Computed values

As measured, TiCo2Si (Fm-3m) has a saturation moment per atom of 0.49 μB (L2_1). AM05 predicts that Heusler TiCo$_{2}$Si has a magnetic moment per atom of 0.5 μB per atom.